First-principles data

According to DD-PBE0 on HSE06 geometries, substitutional Al on the Mg site complexed with substitutional Sc on the Mg site (AlMg–ScMg) in MgO (charge +1, spin 1/2, about C2v symmetry, nucleus: Sc with 6 O at 2.13 to 2.20 Å, part of the defect and with the most spin) has a Voronoi spin population of the atom of 0.720 electrons.
According to PBE0-D3(BJ)/SMD//B3LYP-D4, the aqueous cleavage of the Si-O bond of Si(OH)3-OGe(OH)3 (a cluster model of SiGe's oxide) by two HF (3 extra explicit H2O, [preassociated etchant] = 1 M, associative mechanism) (remark: this method missed its lab check) has a Gibbs free energy of association of the separated reactants into the reactant complex at 25 °C of 17.4 kJ mol⁻¹, a G(TS1) − G(separated reactants) for Si–F formation at 25 °C of 51.9 kJ mol⁻¹, a Gibbs energy of the addition intermediate at 25 °C measured from the isolated reactants of 32.2 kJ mol⁻¹, a ΔG(TS2, Si–O cleavage + H transfer) vs. separated reactants at 25 °C of 41.4 kJ mol⁻¹ and a G$_{rel}$ of the product complex (25 °C, reference: infinitely separated reactants) of -6.6 kJ mol⁻¹.
At the r²SCAN level, bismuth incorporated on the aluminum sublattice in AlMo₃ in Pm3̄n, no. 223 shows a Bi Bader charge of -0.51 e, a Bi site moment, m(Bi) of 0 Bohr magnetons, a relaxation volume of 9.0 Å³ and a d$_{min}$(Bi-Mo) of 2.84 Å.
According to r²SCAN+rVV10, one Ar atom in amorphous-phase GeSe (at one cell's bottleneck, in a ring of 8 Ge and 5 Se atoms, centred 1.97 Å from the nearest atom of the undisturbed glass, closest contact Ar to Se 2.93 Å, at the transition state) (remark: a learned potential made the glass; the top is approximate, as no saddle converged) has a harmonic vibrational frequency of the guest's highest mode with the glass atoms frozen of 190 1/cm and an ω$_{harm}$ of the guest (2nd highest mode, fixed host) of 160 1/cm.
According to r²SCAN, an O atom (bonded to 3 In and 1 Ga; 3.87 Å from the defect) at interstitial H (charge +1; as a hydroxyl; nearest metals In at 2.5 Å, In at 2.5 Å, In at 2.8 Å, In at 3.0 Å and In at 3.1 Å) in amorphous In-Ga oxide (In:Ga = 2:1) (remark: not checked against measurements; a learned potential made the glass; without the cell's charged background, about 0.2 eV higher per unit of positive charge; with the core hole its sign may differ) has an O 1s binding energy shift without final-state effects, relative to the O average in the defect-free film of 0.64 eV and an O 1s binding energy shift without final-state effects, relative to the same atom in the absence of the defect of 0.09 eV.
According to r²SCAN+rVV10, a surface N atom (bonded to 3 Ta, and to Mo of the adsorbate; 0.1 Å above the adsorbate-free surface's top heavy atom) beside the adsorbed product of the step N-H* + MoO2Cl2 → N-MoO2Cl* + HCl on θ-TaN(0001), with a full layer of NH in the places of the next N (adsorbed at a surface density of 1.12 × 10¹⁴ per cm²) (remark: an idealized termination; the program warned about the relaxation's electronic state; the product may have lower forms) has a min. N-Ta bond distance of 2.13 Å, a d$_{max}$(N–Ta) of 2.15 Å and a N–Mo bond length to the adsorbate of 1.87 Å.
According to RPBE//r²SCAN+rVV10, the reaction ZrH4* → Zr vacancy + ZrH4(g) at a top Zr atom (originally bonded to 6 F; already out on the surface, 6.4 Å from its lattice site) on fluorinated monoclinic ZrO2(-111), with 18.0 F per nm² (in a rebuilt form of the surface, 1.33 nm² cell) (remark: not checked against measurements; includes a rearrangement of the surface; the surface has many rebuilt forms, and lower ones may exist; the surface is metastable, as it has a lower form) has an E$_{des}$ of the etch product of 1.79 eV.
According to HSE, substitutional Cl on the O site complexed with substitutional Ga on the Zr site (ClO–GaZr) in baddeleyite (O$_{2}$Zr) (charge +1, spin 1/2, on the O site with 3 Zr at a mean 2.09 Å, about C1 symmetry, nucleus: O with 2 Zr at 2.05 to 2.11 Å and 1 O at 2.26 Å, with the most spin) (remark: this charge is never the stable one) has a spin-up minus spin-down p occupation in the atom's PAW sphere of 0.540 electrons.
At the r²SCAN level, cleavage through a sheet of Hf on Cu sites in the (100) plane of Cu in Fm$\bar{3}$m (Hf coverage 3.92 atoms nm⁻² or 1 per 4 primitive 1×1 cells, no net cell charge, cleavage through a 1.79 Å interlayer gap) shows an energy per unit area to pull the two half-crystals rigidly apart by 2.2 Å of 3.322 J m-2 and a decohesion energy for complete rigid separation of 3.696 J m-2.
At the LAK on r²SCAN geometries level, a Ga atom (bonded to 4 O; 3.36 Å from the defect) at an O vacancy with one H 2.5 Å away (charge -1; as H on metal; the missing O was bonded to 1 In and 2 Zn; the metals nearest to the vacant site are Zn at 1.2 Å, In at 1.9 Å, Zn at 2.8 Å, Ga at 3.1 Å and Ga at 3.4 Å) in low-density amorphous InGaZnO$_{4}$ (5.24 g/cm³) (remark: such values missed their lab check; a learned potential made the glass; metals trap two of the electrons, and in HSE06 such forms are almost never as stable as charge +1) shows a C_Q(⁷¹Ga) of 7.5 MHz.
At the r²SCAN level, an In atom (bonded to 6 O at 2.12 to 2.43 Å) in amorphous In-Zn-O with In:Zn = 1:2 (quenched sample no. 7, free of defects) (remark: such values missed their lab check, which had only other elements; a learned potential made the glass) shows a ¹¹⁵In nuclear quadrupole coupling constant (C_Q) of 132 MHz and an asymmetry η$_{Q}$ of the quadrupole coupling tensor of 0.29.
At the vdW-DF2 level, MoO$_{2}$Cl$_{2}$ on clean IrO$_{2}$(110) (coverage 0.83 × 10¹⁴ cm⁻², molecular state) (remark: the same calculation in r2SCAN+rVV10 missed its lab check; the thin slab distorts; at best metastable, as a reacted form is lower in r2SCAN+rVV10) shows an adsorption energy, defined as E(adsorbate/surface) − E(surface) − E(free adsorbate) of -2.06 eV.
At the r²SCAN+rVV10 level, an O dangling bond (backed by one Al and one H) near the interface of amorphous Al2O3 on monolayer WSe2 (0.9 Å into the amorphous Al2O3 from interface 2, total charge 0, reaction: O-H + H′2 → O-H′ + HH′) (remark: one path at one site in one model; an end point may not be fully relaxed; not checked against measurements) shows a reactant-state energy measured from the neutral passivated site and a gas-phase H$_{2}$ molecule at infinite separation of 0.42 eV, a transition-state energy relative to the isolated neutral passivated site and gas-phase H$_{2}$ of 1.99 eV and a product-state energy referenced to the isolated neutral passivated defect and gaseous H$_{2}$ of 0.42 eV.
According to DD-RSH-CAM, Cr in an interstitial position (Cr$_{i}$) in γ-InSe (remark: a lower state may be missing; this method missed its lab check on levels) has a zero-phonon transition energy for electron capture by the q = +2 defect of 0.74 eV, a relaxation energy E$_{rel}$ (electron capture, initial charge +2) of 0.18 eV, a mean energy of the phonons coupled to electron capture by a center of charge +2 of 19 meV, a lower bound to the Huang-Rhys S factor for electron capture at a centre in charge state +2 of 9.7, a classical NMP barrier (e⁻ capture, initial charge state +2) of 0.41 eV and a PL peak position for radiative electron capture by the +2 charge state of 0.55 eV.
According to HSE06 on r²SCAN geometries, an O atom (bonded to 3 Ga at 1.83 to 1.96 Å) in a-In–Ga–Zn–O with cation ratio In:Ga:Zn = 1:3:2 (quenched sample no. 8, free of defects) (remark: such values missed their lab check; a learned potential made the glass) has a NQCC C_Q for ¹⁷O of -3.71 MHz.
According to GGA-PBEsol, solute Sc at a Σ = 3 (110) twist boundary in BCC Mo (one solute per 0.84 nm² of boundary area) (remark: only its sign in r2SCAN was checked against measurements) has a Rice-Wang strengthening energy per solute atom (positive = strengthening, negative = embrittling), solute in its most stable site on either fracture surface of -1.22 eV.
According to LAK on r²SCAN geometries, a Zn atom (bonded to 5 O; to 4 O without the defect; 2.45 Å from the defect) at an O vacancy with one H 4.8 Å away (charge -1; as H on metal; the missing O was bonded to 1 In and 2 Zn; the metals nearest to the vacant site are In at 1.4 Å, Zn at 2.0 Å, Zn at 2.5 Å, Zn at 3.1 Å and Zn at 3.3 Å) in a-In–Ga–Zn–O with cation ratio In:Ga:Zn = 1:1:2 (remark: such values missed their lab check; a learned potential made the glass; metals trap two of the electrons, and in HSE06 such forms are almost never as stable as charge +1) has a ⁶⁷Zn C_Q of 32.4 MHz.
At the r²SCAN level, an In atom (bonded to 5 O; 3.42 Å from the defect) at an O vacancy holding two H (charge +2; as one H on metal and a hydroxyl; the missing O was bonded to 1 In and 2 Ga; nearest metals Ga at 1.9 Å, Ga at 2.2 Å, In at 2.8 Å, In at 3.4 Å and In at 3.5 Å) in a-In–Ga–Zn–O with cation ratio In:Ga:Zn = 3:1:1 (remark: such values missed their lab check, which had only other elements; a learned potential made the glass) shows a ¹¹⁵In nuclear quadrupole coupling constant (C_Q) of 176 MHz and an asymmetry η$_{Q}$ of the quadrupole coupling tensor of 0.63.
According to r²SCAN+rVV10, the ligand transfer F* + TiCl4 → Cl* + TiFCl3, which hands Cl to a top Hf atom (originally bonded to 6 F; already with 1 Cl in place of as many F) on HfF$_{4}$(100) surface (1.52 nm² supercell) (remark: not checked against measurements) has a pre-reaction adsorption energy, negative for a bound state of -0.93 eV, an overall reaction energy, separated reactants to separated products of 0.28 eV, a reaction energy from the separated reactants to the adsorbed products, before desorption of -0.37 eV and a product desorption energy of 0.64 eV.
According to r²SCAN, dissolved Sn in CHf in Fm$\bar{3}$m (Δμ$_{i}$ ≤ 0 and vacancy E$_{f}$ ≥ 0 as the only bounds on the rich limits, no limits from other compounds) (remark: this method missed its lab check; this route is in doubt) has a Hf-rich equilibrium activation enthalpy of diffusion via V_Hf, with its most stable site as the zero of energy of 12.48 eV and an equilibrium activation energy Q for diffusion via Hf vacancies in the C-rich limit, measured from its lowest-energy site of 11.03 eV.
According to HISS, H_i close to the Si(001)–Si$_{3}$N$_{4}$ boundary (within amorphous Si$_{3}$N$_{4}$, 1.5 Å off interface 2, attached to 1 N in charge state q = +1, to 1 Si in charge state q = -1) (remark: one site in one model; a metastable level in HSE06; the H stays a proton, with its electrons on the stack's own atoms; its depth differs with its charge; the same calculation in HSE06 missed its lab check) has an ε(0/-1) − E$_{VBM}$, Si of 0.71 eV.
At the r²SCAN+rVV10 level, tetragonal (P42/nmc) HfO2 with Y on 3.12% of the cation sites and H on 1.56% of the anion sites (stress-free, one quasi-random Hf31YO63H cell) shows a mean Bader charge on Y atoms of 2.23 e, a mean Bader charge on Hf atoms of 2.74 e, a mean Bader charge on O atoms of -1.37 e and a mean Bader charge on H atoms of -0.65 e.
According to HSE06 ΔSCF on r²SCAN geometries, an O atom (neighbours Ga at 1.86 Å (which has 5 O), Zn at 1.97 Å (4 O), Zn at 1.99 Å (4 O), Zn at 2.28 Å (3 O); 2.77 Å from the defect) at interstitial H (charge -1; as H on metal; nearest metals Zn at 1.6 Å, Ga at 2.9 Å, Zn at 3.0 Å, Zn at 3.2 Å and Ga at 3.4 Å) in amorphous Ga-Zn-O with Ga:Zn = 1:2 (remark: not checked against measurements; a learned potential made the glass; usually not the lowest form at this charge; without the cell's charged background, about 0.2 eV higher per unit of positive charge) has a ΔE$_{B}$(O 1s) with respect to the pristine-film O average of -0.23 eV.
According to r²SCAN ΔSCF on r²SCAN+rVV10 geometries, a Hf atom (bonded to 3 N, H and C, and to Ta of the surface) of intact adsorbed HfCp(NMe2)3 on bare Ta(110) slab (adsorbed at a surface density of 0.81 × 10¹⁴ per cm²) (remark: not checked against measurements; partly dissociated, with a bond stretched by over 18%; less sure for a transition metal in a compound) has a core-level Hf 4f7/2 binding-energy shift (relative to Hf bonded to 3 N and 5 C in gaseous HfCp(NMe2)3, after adding the adsorbate-free surface's work function) of -0.40 eV, an initial-state part of the Hf 4f7/2 shift (relative to Hf bonded to 3 N and 5 C in gaseous HfCp(NMe2)3, after adding the adsorbate-free surface's work function) of 2.14 eV and a final-state (screening) part of the Hf 4f7/2 shift (relative to Hf bonded to 3 N and 5 C in gaseous HfCp(NMe2)3, after adding the adsorbate-free surface's work function) of -2.54 eV.